According to r2SCAN+rVV10, a free-standing (100) film of 2 cation layers cut from polar orthorhombic (Pca21) HfO2 (polar axis c, with 2 × (O replaced by 2 F) on each face per 25 Å² cell) (remark: not checked against measurements) has a percentage change from bulk in the separation of cation layers 1 and 2 (labelled from the surface inwards, mean of upper and lower faces) of 1.7 %.

At the r2SCAN+rVV10 level, a freestanding (001)-oriented tetragonal Hf₀.₅Zr₀.₅O₂ (P42/nmc) thin film with a thickness of 6 cation layers (indexed on a 3.6 × 3.6 × 5.2 Å cell, Hf and Zr in alternate planes, at +3% biaxial strain, bare, held to its symmetry) (remark: this method missed its lab check; keeps its phase only while its symmetry is held) shows a percentage change from bulk in the separation of cation layers 1 and 2 (labelled from the surface inwards, mean of upper and lower faces) of 2.5 %, a percentage change from bulk in the separation of cation layers 2 and 3 (labelled from the surface inwards, mean of upper and lower faces) of 1.9 % and a percentage change from bulk in the separation of cation layers 3 and 4 (labelled from the surface inwards, mean of upper and lower faces) of 0.6 %.

At the r2SCAN+rVV10 level, a vacuum-separated ZrO₂ (111) slab containing 5 cation layers and constructed from the monoclinic structure (space group P21/c) (ε_∥ = +3% (biaxial), no surface passivation) (remark: this method missed its lab check) shows a percentage change from bulk in the separation of cation layers 1 and 2 (labelled from the surface inwards, mean of upper and lower faces) of -0.4 % and a percentage change from bulk in the separation of cation layers 2 and 3 (labelled from the surface inwards, mean of upper and lower faces) of 0.0 %.